According to r2SCAN with spin-orbit coupling in second variation, Co2BiTe (P-6m2, hexagonal) has an orbital magnetic moment of the most magnetic atom (r2SCAN) of 0.055 Bohr magnetons.
According to r2SCAN with spin-orbit coupling in second variation, molysite (FeCl3) (R-3) has an orbital magnetic moment of the most magnetic atom (r2SCAN) of 0.025 Bohr magnetons.
According to r2SCAN with spin-orbit coupling in second variation, Rb2MnBr4 (I4/mmm) has an orbital magnetic moment of the most magnetic atom (r2SCAN) of 0.008 Bohr magnetons.
At the r2SCAN with spin-orbit coupling in second variation level, BiCrO3 (R3c, rhombohedral) shows an orbital magnetic moment of the most magnetic atom (r2SCAN) of -0.028 Bohr magnetons.
At the r2SCAN with spin-orbit coupling in second variation level, FeInO3 (R3m, rhombohedral) shows an orbital magnetic moment of the most magnetic atom (r2SCAN) of 0.013 Bohr magnetons.
At the r2SCAN with spin-orbit coupling in second variation level, MnOsIrGa (F-43m, cubic) shows an orbital magnetic moment of the most magnetic atom (r2SCAN) of 0.086 Bohr magnetons.
According to r2SCAN with spin-orbit coupling in second variation, Rb3CrF6 (Fm-3m, cubic) has an orbital magnetic moment of the most magnetic atom (r2SCAN) of -0.026 Bohr magnetons.
At the r2SCAN with spin-orbit coupling in second variation level, KCrMoF7 (Cm, monoclinic) shows an orbital magnetic moment of the most magnetic atom (r2SCAN) of -0.028 Bohr magnetons.